Calculated properties

Zr2Te3 [R-3], +1.5% [0001] uniaxial strain by r²SCAN+SOC -> computed E_g 0.00 eV
Cu2NiMn3O8 [R-3m] by PBE+U -> cell parameter a 5.964 Å, c lattice constant 14.54 Å
Ca6SnGeO2 [P4/mmm], P4/mmm order with 33% unlike pairs by PET-OMat-S (machine-learned potential) -> ΔE relative to the Fm-3m configuration -2.953 meV/atom
LiLu4AlSe8 [F-43m], +2.4% biaxial strain in the (110) plane by GGA-PBE -> directional harmonic mean hole mass ⟨1/m_h*⟩⁻¹ 0.372 mₑ
BaCrSb2 [I4/mmm] by r²SCAN -> magnetic moment per atom 0.00 Bohr magnetons per atom
Sb2SeTe2, 2D form by WC (remark: doubtful) -> EA 4.11 eV
Cd2AsCl [R3m], +0.8% biaxial strain in the (0001) plane by GGA-PBEsol -> average volume per atom 28.8 Å³ per atom
ordered AlAs0.5P0.5 [P3m1], +3% biaxial strain parallel to (10-10), zero out-of-plane strain by SevenNet-0 (machine-learned potential) -> strain energy per atom 22.04 meV/atom, average in-plane stress (tensile positive) 4.989 GPa
Mg4SSeTe2 [P-42m] by DFT-LDA (remark: doubtful) -> directional harmonic mean hole mass ⟨1/m_h*⟩⁻¹ 0.575 mₑ
WReS4 [P21/m], at 2 gigapascals by LAK -> D(E) averaged from about 0.4 eV below to about 0.4 eV above E_F 0.289 states/eV per atom
Be2CrCo [Fm-3m] by GGA-PBEsol -> average volume per atom 9.3 Å³ per atom
Ba2ZrTiO6 [P4/mmm], at 6 gigapascals by PET-OMat-S (machine-learned potential) -> average volume per atom 13.7 Å³ per atom
ZrMoCN [R3m] by DFT-LDA -> elastic tensor component C13 204.0 GPa, elastic tensor component C33 493.4 GPa, elastic tensor component C44 200.8 GPa, ν_VRH 0.262, polycrystalline longitudinal elastic wave velocity v_l 8.204 km/s, polycrystalline shear wave velocity 4.662 km/s
NbTi2Ni2Si3 [Pm] by GGA-PBEsol -> D(E) averaged from about 0.2 eV below to about 0.2 eV above E_F 0.857 states/eV per atom
Pt2AgCu [Fm-3m] by PET-OMat-S (machine-learned potential) -> elastic tensor component C11 143.3 GPa, elastic tensor component C12 170.8 GPa, elastic tensor component C44 66.15 GPa
IrPt2NiSi2 [R-3m] by GGA-PBE (remark: doubtful: it includes the strain energy of another functional's geometry) -> E_form -0.11 eV atom⁻¹